According to DFT (PBEsol), Al6 O1 [R$\bar{3}$m] has a cell volume per atom of 21.5 A^3/atom.